With DFT-PBE, we obtain for Cd2SSe [R3m] a volume per atom of 28.3 Å³/atom.